First-principles data

- D022 Pd3Nb [I4/mmm], Li_Pd defect (site 1 of 2), 16.7% Li substitution: DFT (PBEsol) density of states within about 0.4 eV of the Fermi energy 0.615 states/eV per atom